Simulation summary

Calculations on CrPdBr6 (C2/m) with HSE06 hybrid DFT yield a calculated band gap of 1.3 eV.

With r²SCAN+rVV10, we obtain for AuRbP (Cmce) a calculated band gap of 0.9 eV.

Calculations on ZnTiF6 (R-3) with HSE06 hybrid DFT yield a calculated band gap of 6.5 eV.

With HSE06 hybrid DFT, we obtain for AuRbH2F8 (C2/m) a calculated band gap of 4.3 eV.

With HSE06 hybrid DFT, we obtain for Ca4GeP4 (P42/nmc) a calculated band gap of 0.8 eV.

Calculations on Cu2YPrO2S2 (P4mm) with HSE06 hybrid DFT (remark: 4f levels left out) yield a calculated band gap of 2.7 eV.

With HSE06 hybrid DFT, we obtain for Tl5K3Br8 (R-3m) a calculated band gap of 3.2 eV.

Calculations on Na3VO2(HIO6)·5H2O (P-1) with HSE06 hybrid DFT yield a calculated band gap of 4.6 eV.